Calculations on IrO₈Ti₂W (Cmm2) (+1.5% uniaxial strain parallel to [001]) with WC yield a DOS near E_F (about ±0.4 eV) of 0.276 states/eV per atom.

Calculations on AlIrO₄ (Cmmm) with TM yield a calculated bandgap of 0.00 eV.

Calculations on C₅Si₂Ta₂W (P3m1) with PET-OMat-S (machine-learned potential) yield an incompressibility of 203 GPa.

Calculations on C3H3N7S3 (P-1) with r²SCAN+D3(BJ) yield a calculated bandgap of 0.96 eV.

With hybrid DFT (HSE06), we obtain for O₅Ta₂ (C2/m) ((010) plane strained biaxially by -1.5%) a m_e* of 0.68 m₀.

With DFT-PBEsol, we obtain for TcPt3O6 (Cmmm) (+3% biaxial strain in the (010) plane, other dimensions held) a DOS near E_F (about ±0.2 eV) of 0.483 states/eV per atom, a strain energy of 32.24 meV atom⁻¹ and an average in-plane stress (tensile positive) of 14.41 GPa.

With DFT-PBEsol, we obtain for Hf₂Pb₃S₇ (I4/mmm) an average volume per atom of 24.1 A^3/atom.

Calculations on Co₃FePd (P2₁/m) with DFT (r2SCAN) yield a formation energy per atom of 0.00 eV atom⁻¹.